- FeAl6Ge2 in P31m: hybrid DFT (HSE06) (remark: doubtful) DOS within ~0.4 eV of EF 0.209 states/eV per atom
- Hf₂TiN₂ in C2/m, no. 12: hybrid DFT (HSE06) DOS within ~0.4 eV of EF 0.290 states/eV per atom
- Sc₆Ga₂N in Fm-3m, no. 225, Cd atom occupying a Ga lattice site (Cd_{Ga}), 1/8 substitution: HSE12s DOS within ~0.4 eV of EF 0.750 states/eV per atom
- ordered Ge₃.₅Si₂.₅C in R3m, no. 160, P atom occupying a Ge lattice site (P_{Ge}) (site 7 of 7), dopant: P, 14.3%: DFT (r2SCAN) DOS within ~0.4 eV of EF 0.121 states/eV per atom
- Ti2CrRh in P4/mmm: DFT (r2SCAN) DOS within ~0.4 eV of EF 0.782 states/eV per atom
- ZrNi2Ge3 in I4/mmm, Si substituting for Ge (7-fold site), 1 in 12: hybrid DFT (HSE06) DOS within ~0.4 eV of EF 0.279 states/eV per atom
- OsFeP₂ in Pmc2₁, no. 26: DFT (PBEsol) DOS within ~0.4 eV of EF 0.449 states/eV per atom, Hill shear modulus 127.4 GPa, modulus of elasticity (Hill average) 325.5 GPa, frequency of the highest optical mode at Γ in the computed cell 481.4 1/cm, νH 0.277, longitudinal acoustic velocity (polycrystalline average) 6.283 km/s
- HfPt₄Ni₃ in C2/m, no. 12, Al atom occupying a Ni lattice site (Al_{Ni}) (next to 4 Ni and 8 Pt), 1/12 substitution: DFT (PBEsol) (remark: doubtful: it relaxed to a cell whose proportions differ from the given one's by over 8%) DOS within ~0.4 eV of EF 1.054 states/eV per atom, spin polarisation of the electronic states near the Fermi level -17.96 %, total spin magnetic moment of the cell 3.566 μB, largest local magnetic moment (spin contribution) 0.417 μB
- Mg₅Si₃ in I4/mcm, no. 140, Pb atom occupying a Si lattice site (Pb_{Si}) (5-fold site), dopant: Pb, 8.33%: optB88-vdW DOS within ~0.4 eV of EF 0.365 states/eV per atom
- BaNb₄O₆ in Cmmm, no. 65, Ta atom occupying a Nb lattice site (Ta_{Nb}) (5-fold site), 1/12 substitution: DFT (r2SCAN) DOS within ~0.4 eV of EF 0.230 states/eV per atom
- In₃BiTe₄ in I4/mmm, no. 139, neutral vacancy on the In sublattice (V_{In}) (site 2 of 2), supercell of 32 atoms: DFT (PBEsol) DOS within ~0.4 eV of EF 0.418 states/eV per atom
- Sr₃ScFe₂O₉ in P-3m1, no. 164: GAM DOS within ~0.4 eV of EF 0.273 states/eV per atom, spin polarisation of the electronic states near the Fermi level 17.28 %, largest local magnetic moment (spin contribution) 3.004 μB